VO2 (I41/amd), no spin by r²SCAN → ΔH_f -2.49 eV/atom [measured: VO2 (monoclinic, P21/c): formation enthalpy = -713.8 kJ/mol (298 K)]
Ir1 Mn1 Ru1 Sb1 (F-43m, cubic) by r²SCAN → ΔH_f -0.22 eV/atom
Pt1 V2 (P4/nmm, tetragonal) by PBE → ΔH_f -0.14 eV/atom
Cs5I4Br (P4/m) by r2SCAN+rVV10 → ΔH_f -1.85 eV/atom